DFT results

| compound | symmetry | system | functional | remark | result |
|---|---|---|---|---|---|
| single Zn adatom on a free-standing pristine 1H-MoS2 monolayer | - | - | RPBE on r2SCAN+rVV10 geometries | not checked against measurements | barrier to pass through the sheet from where it lands 6.06 eV |
| MFM capacitor at V = 0 (film: Pca21 Hf0.5Zr0.5O2 (111), both electrodes: Ru (0001)) | - | 6 cation planes thick, ordered alloy, hcp Ru strained to fit the film, abrupt single-domain model, polarization counted from cubic fluorite, with 1/2 H added for each outermost cation at its top interface | RPBE on r2SCAN+rVV10 geometries | not checked against measurements | difference between the polarities in the two interfaces' mean electron barrier (polarized up minus down) -0.07 eV; energy difference between the polarities (polarized up minus down) -0.18 J/m² |
| gas-phase reaction BH2(tBu) → BH3 + Me2C=CH2 | - | - | ωB97M-V//PBE0-D3(BJ) in PySCF | this method missed its lab check; the saddle lies below the separated products | activation enthalpy at 298 K (one step) 71.7 kJ/mol |
| a free-standing (010) film of 6 cation layers cut from monoclinic (P21/c) HfO2 | - | with 2 × (O replaced by NH) on each face per 26 Å² cell | HSE06 on r2SCAN+rVV10 geometries | not checked against measurements; sensitive to the arrangement of H | magnitude of the difference between its faces' vacuum levels 0.00 eV; change in ionisation energy from the bare film (from the bulk band edge, mean of both faces) -2.58 eV |
| Si0.5Ge0.5(100)-(2×1):H (one H per dimer atom) | - | etch step (*Ge)2(*SiH)GeH + Cl(g) → (*Ge)2(*SiH)Ge• + HCl(g) (Cl• taking H), 1.22 nm² cell | r2SCAN+rVV10 | one random arrangement of the alloy | change in the cell's outward dipole (after the step, with any gaseous product gone, from the surface before the step) -0.02 e Å |
| bare Ru(0001) | - | N atom (bonded to 2 C and Al, and to Ru of the surface; one of 3 alike) of intact adsorbed Al(NMe2)3, coverage 0.99 per nm² | PBEsol ΔSCF on r2SCAN+rVV10 geometries | its lab check passed, but had no case like this | core-level N 1s binding energy (from the Fermi level, calibrated to one measured line) 398.84 eV |
| amorphous SiO2 surface bearing 4.1 OH groups per nm² | - | reaction Ru(PhEt)(Et-chd) → Ru(PhEt)* + Et-chd (Ru(PhEt)(Et-chd) = (1-ethyl-1,4-cyclohexadiene)(ethylbenzene)ruthenium) at a full inhibitor layer of butylphosphonic acid (bound by BuPO3H2 + OH* → PC4H10O3* + H2O; 3.4 per nm²), 1.45 nm² cell | optB88-vdW//r2SCAN+rVV10 | not checked against measurements; a spectator ligand has slipped on or left its metal; one patch of a glass that a learned potential made; the slab has a lower form | reaction energy (from the separated reactants to the separated products) 3.21 eV |
| β-trisilicon tetranitride | - | (B_Si + H_i) complex, net spin 1 μB at charge -1 and 0 μB at charge -2, in a metastable form at charge -2 | HISS | one charge is never the lowest (negative U); it has rearranged away from the named sites; the pair isn't bound at some charges | mass-weighted displacement ΔQ between the charge states (-1/-2) 2.88 amu^½ Å; largest displacement of an atom between the charge states (-1/-2) 0.83 Å |
| O vacancy with added H and OH near the interface of amorphous SiO2 on amorphous InGaZnO4 (model 2) | - | 1.7 Å into the amorphous SiO2 from interface 1 | hybrid DFT (HSE06) | one site in one model; includes a wider rearrangement of the stack; a lower structure may be missing; not checked against measurements | passivation reaction energy (negative if exothermic) exchanging atoms with H2 molecules and O2 molecules (Fermi level at mid-gap of amorphous InGaZnO4) -3.43 eV; passivation reaction energy (negative if exothermic) from H2O (Fermi level at mid-gap of amorphous InGaZnO4) -0.82 eV |
| ZrO2 in the polar orthorhombic Pca2_1 structure with Y replacing 6.25% and Ce replacing 3.12% of the cations, charge-balanced by vacancies on 1.56% of the O sites | - | stress-free, one quasi-random Zr29Y2CeO63 cell | DFT (r2SCAN) | not checked against measurements | Hill bulk modulus 199 GPa; Hill shear modulus 95 GPa |
| bixbyite diindium trioxide | Ia-3, cubic | V_O, net spin 0 μB at charge +2 and 1 μB at charge +1 | DD-r2SCAN | the host also self-traps holes; from an extrapolated curve; such barriers missed their lab check, and real ones can be far lower | Marcus capture barrier (hole capture at charge +1) 2.07 eV |
| alpha-aluminum(III) oxide | R-3c, rhombohedral | Fe_Al, charge -2, spin 3/2, about C3 symmetry, nucleus: Fe with 6 O at 2.02 to 2.29 Å, part of the defect and with the most spin | hybrid DFT (HSE06) | transition-metal guests' couplings missed their lab check; the orbital term is left out, and may be large | isotropic ⁵⁷Fe hyperfine coupling a -18.3 MHz; axial ⁵⁷Fe hyperfine coupling b (A∥ = a + 2b) 1.99 MHz |